Within rev-vdW-DF2, a 2 QL α-In2Se3 film (octahedral sides out, tetrahedral sides in) sheared from AcBbA BcCaB to AcBbA CaAbC stacking order (under a vertical pressure of 0.5 GPa, sites lettered from the bottom, anions in capitals) (remark: not checked against measurements; a layer's own planes slip at some shifts, so it may keep its form only by symmetry; sensitive to the choice of valence shells; a change to the β form may be easier than sliding) is found to have an interlayer sliding barrier of 26.64 meV per unit cell and an area-normalised energy barrier to interlayer sliding of 1.869 meV/Å^2.

Within DFT (LDA), a parallel bilayer of PtSe2 sliding from AbC AbC to AbC BcA stacking (sites lettered from the bottom, anions in capitals) (remark: not checked against measurements; rough, as the gap is nearly or fully closed) is found to have a sliding barrier (out of AbC AbC stacking) of 104.26 meV per unit cell, a sliding barrier per area (out of AbC AbC stacking) of 8.897 meV/Å², a sliding barrier (out of AbC BcA stacking) of 5.05 meV per unit cell and a peak interlayer shear stress (out of AbC AbC stacking) of 2034 MPa.